Computed values

- Ba2Pt3AuZn4 (space group P-4m2, #115): DFT (r2SCAN) reflectance (λ = 450 nm) 50 %, reflectance (λ = 550 nm) 53 %, reflectance (λ = 633 nm) 61 %, reflectance (λ = 650 nm) 62 %